Computed values

transition-state theory on RPBE with r2SCAN+rVV10's prefactor run on single W adatom on a single pseudomorphic layer of Pd on Ru(0001) (remark: not checked against measurements; functionals disagree on its spin; the added element's arrangement is assumed) finished: surface-diffusion hop rate per path, lowest-barrier direction, 25 °C = 3.9e+09 s⁻¹, surface-diffusion hop rate per path, lowest-barrier direction, 100 °C = 1.4e+10 s⁻¹, surface-diffusion hop rate per path, lowest-barrier direction, 250 °C = 5.6e+10 s⁻¹
transition-state theory on RPBE with r2SCAN+rVV10's prefactor run on a single Ru adatom on Cu(100) with Si in a quarter of its top layer (remark: not checked against measurements; the adatom is metastable, as it's lower once it enters or rearranges the surface; functionals disagree on its spin; the added element's arrangement is assumed) finished: surface-diffusion hop rate per path, lowest-barrier direction, 25 °C = 7.6e-11 s⁻¹, surface-diffusion hop rate per path, lowest-barrier direction, 100 °C = 2.8e-06 s⁻¹, surface-diffusion hop rate per path, lowest-barrier direction, 250 °C = 0.46 s⁻¹, surface-diffusion hop rate per path, lowest-barrier direction, 400 °C = 350 s⁻¹
transition-state theory on RPBE run on isolated Ru(ads) on biaxially strained Co(0001) (ε = −3%, compressive) (remark: not checked against measurements) finished: surface-diffusion hop rate per path, lowest-barrier direction, 25 °C = 4.2e+10 s⁻¹, surface-diffusion hop rate per path, lowest-barrier direction, 100 °C = 9e+10 s⁻¹
transition-state theory on PBEsol run on single Rh self-adatom on Rh(111) under 1.5% biaxial compression (remark: not checked against measurements; only a scale, as the barrier is under 3 kT) finished: surface-diffusion hop rate per path, lowest-barrier direction, 400 °C = 1.3e+11 s⁻¹
transition-state theory on r2SCAN+rVV10 run on single Ir adatom on the Ir_0.75Pt_0.25 surface alloy on Ir(111) (alloyed in the top layer only) (remark: not checked against measurements; the added element's arrangement is assumed) finished: surface-diffusion hop rate per path, lowest-barrier direction, 25 °C = 0.0022 s⁻¹, surface-diffusion hop rate per path, lowest-barrier direction, 100 °C = 2.3 s⁻¹, surface-diffusion hop rate per path, lowest-barrier direction, 250 °C = 6700 s⁻¹, surface-diffusion hop rate per path, lowest-barrier direction, 400 °C = 550000 s⁻¹
transition-state theory on rev-vdW-DF2 with r2SCAN+rVV10's prefactor run on single Rh adatom on W(110)-(2×1)-O with 0.5 ML of O in threefold hollow sites (remark: the same calculation in r2SCAN+rVV10 missed its lab check on barriers; the adatom is metastable, as it's lower once it enters or rearranges the surface) finished: surface-diffusion hop rate per path, lowest-barrier direction, 25 °C = 0.00033 s⁻¹, surface-diffusion hop rate per path, lowest-barrier direction, 100 °C = 0.53 s⁻¹, surface-diffusion hop rate per path, lowest-barrier direction, 250 °C = 2300 s⁻¹, surface-diffusion hop rate per path, lowest-barrier direction, 400 °C = 240000 s⁻¹
transition-state theory on PBEsol with r2SCAN+rVV10's prefactor run on isolated ruthenium adatom on the (110) surface of tantalum subjected to 3% tensile biaxial strain (remark: not checked against measurements) finished: surface-diffusion hop rate per path, lowest-barrier direction, 25 °C = 0.33 s⁻¹, surface-diffusion hop rate per path, lowest-barrier direction, 100 °C = 120 s⁻¹, surface-diffusion hop rate per path, lowest-barrier direction, 250 °C = 91000 s⁻¹, surface-diffusion hop rate per path, lowest-barrier direction, 400 °C = 3.7e+06 s⁻¹
transition-state theory on r2SCAN+rVV10 run on Ru on Mo(110)-supported pseudomorphic bilayer Ta (one adatom) (remark: not checked against measurements; the added element's arrangement is assumed) finished: surface-diffusion hop rate per path, lowest-barrier direction, 25 °C = 69 s⁻¹, surface-diffusion hop rate per path, lowest-barrier direction, 100 °C = 8500 s⁻¹, surface-diffusion hop rate per path, lowest-barrier direction, 250 °C = 2.1e+06 s⁻¹, surface-diffusion hop rate per path, lowest-barrier direction, 400 °C = 4.3e+07 s⁻¹
transition-state theory on RPBE with PBEsol's prefactor run on a single Cu adatom on one layer of pseudomorphic Ag on Pt(111) (remark: not checked against measurements; the added element's arrangement is assumed; only a scale, as the barrier is under 3 kT) finished: surface-diffusion hop rate per path, lowest-barrier direction, 25 °C = 2.1e+11 s⁻¹, surface-diffusion hop rate per path, lowest-barrier direction, 100 °C = 3.3e+11 s⁻¹, surface-diffusion hop rate per path, lowest-barrier direction, 250 °C = 5.5e+11 s⁻¹, surface-diffusion hop rate per path, lowest-barrier direction, 400 °C = 7.4e+11 s⁻¹
transition-state theory on r2SCAN+rVV10 run on a single Ti adatom on TiN(111), with a full layer of O in the places of the next N (remark: this method missed its lab check on barriers; an idealized termination) finished: surface-diffusion hop rate per path, lowest-barrier direction, 25 °C = 4.5e-07 s⁻¹, surface-diffusion hop rate per path, lowest-barrier direction, 100 °C = 0.0035 s⁻¹, surface-diffusion hop rate per path, lowest-barrier direction, 250 °C = 95 s⁻¹, surface-diffusion hop rate per path, lowest-barrier direction, 400 °C = 28000 s⁻¹